First-principles data

Ti2W (P-3m1) | r2SCAN | largest spin moment within a sphere: 0.44 μB
Hf2VGe2 (P4/mbm) | r2SCAN | volume: 17.3 Å³/atom
NpCl6 (R-3) | r2SCAN+rVV10 | electron density of states mass: 9.5 m_e | effective density of conduction states at 300 K: 7.4e+20 per cm³ | distance to the next conduction band of its spin: 0.00 eV | hole mass: 4.9 m_e | hole density of states mass: 9.4 m_e | effective density of valence states at 300 K: 7.2e+20 per cm³
C5H15NO7P2 (P-1) | r2SCAN+rVV10 | electron mass (at 14° from [110]): 0.84 m_e | electron mass (at 5° from [011]): 1.4 m_e | electron mass (at 13° from [1−11]): 1.7 m_e